Mg₂PbBr₆, two-dimensional crystal by DFT (PBEsol) → mean distance to the closest neighbouring atom 2.707 angstrom, vertical distance between the top and bottom atoms 3.305 angstrom, a-axis length 3.941 angstrom, b 21.17 angstrom, average Pb-site bond length (6 nearest neighbors) 2.999 angstrom
ordered PtGe₀.₅Si₀.₅ (Pmma), +3% biaxial strain in the (001) plane by DFT (PBE) → a-axis length 5.122 angstrom, b 5.128 angstrom, c 4.961 angstrom, density 12.51 g/cm3, mean distance to the closest neighbouring atom 2.466 angstrom, shortest center-to-vertex distance in the Ge coordination polyhedron 2.464 angstrom